Q: What does HISS give for oxygen vacancy (V_O) close to the interface between amorphous SiO₂ and amorphous InGaZnO₄ (1.5 Å into the amorphous SiO2 from interface 2, at a site bonded to 2 Si) (remark: one site in one model; one charge is only metastable; includes a wider rearrangement of the stack; the carrier is trapped on other atoms nearby; a lower state of another sort isn't counted; not converged with the cell's size; the same calculation in HSE06 missed its lab check)?
A: The (+2/0) charge transition level above the VBM of amorphous InGaZnO₄ is 4.60 eV and the (+1/0) charge transition level above the VBM of amorphous InGaZnO₄ is 3.67 eV.

Q: What does HSE give for oxygen vacancy (V_O) close to the interface between amorphous Al₂O₃ and amorphous InGaZnO₄ (1.4 Å into the amorphous Al2O3 from interface 2, at a site bonded to 3 Al) (remark: one site in one model; a metastable level; this method missed its lab check)?
A: The (+1/0) charge transition level above the VBM of amorphous InGaZnO₄ is 2.61 eV, the E_c − E(+1/0), amorphous InGaZnO₄ is 0.01 eV, the (+1/0) charge transition level above the VBM of amorphous Al₂O₃ is 2.43 eV and the E_c − E(+1/0), amorphous Al₂O₃ is 3.01 eV.